Calculated properties

According to DFT (PBEsol), NiAgRu6 (space group P2/m) has a density of states N(E) averaged over approximately EF ± 0.2 eV of 0.967 states/eV per atom, a polycrystalline shear modulus in the Voigt-Reuss-Hill approximation of 147.5 GPa, an E_VRH of 376.0 GPa, a ν_VRH of 0.275, a speed of sound (longitudinal, polycrystalline) of 6.309 km s⁻¹ and an isotropic aggregate VS of 3.516 km s⁻¹.